When a short-circuited Mo(110)/wurtzite Al0.67Sc0.33N(0001)/Mo(110) capacitor (8 cation planes thick, ordered alloy with zigzag chains of the rarer cation, bcc Mo strained to fit the film, single domain, with Ga in place of all the outermost cations at its top interface, polarized toward the top interface) is calculated with r²SCAN+rVV10 (remark: not checked against measurements), the ΔΦBn (top interface, vs. stoichiometric interface) is 0.62 eV.